MgHfF6 [R-3]; r²SCAN, of the electrons alone, at long wavelengths; birefringence 0.004; RI 1.444
ZrI2 [Pmn21]; rev-vdW-DF2; calculated density 6.01 g/cc; energy above the lowest-energy combination of other phases -65 meV atom⁻¹